First-principles data

Crystal  Symmetry  Method  Result
BiSn$_{3}$SbSe$_{6}$  No. 149  PET-OMAD-S (machine-learned potential)  heat of formation -0.3 eV atom⁻¹
ZnHgMg$_{2}$Se$_{4}$  No. 160  DFT-r2SCAN  harmonic average of the effective mass of holes over crystal directions 0.331 m_0
ZnSrSbH  No. 156  DFT-r2SCAN  mean atomic volume 21 Å3/atom
Al$_{4}$AgNi$_{2}$Ru  No. 123  rev-vdW-DF2  DOS within ~0.2 eV of E$_{F}$ 0.484 states/eV per atom